YKO2 (space group #166) by r2SCAN -> basal-plane hole effective mass 1.7 m_0, hole effective mass along c 6.5 m_0
Sn2PdLa6 (space group #189) by r2SCAN -> EFG tensor eigenvalue Vzz for Pd 10.0 ×10²¹ V/m², ηQ(Pd) 0.27, absolute value of eQV_zz/h at the palladium nucleus 160 MHz, Pd NQR frequency ν_NQR (highest line) 47.3 MHz, EFG tensor eigenvalue Vzz for Sn 3.15 ×10²¹ V/m², ηQ(Sn) 0.32
Al6Hf2Si (space group #12) by r2SCAN -> plasma frequency 4.55 eV, rms Fermi velocity ⟨v_F²⟩^(1/2) 5.71 ×10⁵ m/s, ρ0λ product 14.7 ×10⁻¹⁶ Ω m², ħω_p,min 3.73 eV, maximum plasma frequency 5.03 eV, figure of merit ρλ along the optimal transport axis 12.2 ×10⁻¹⁶ Ω m²
Ba2OIF (space group #67) by r2SCAN+rVV10 -> EFG tensor eigenvalue Vzz for F -0.34 ×10²¹ V/m², ηQ(F) 0.56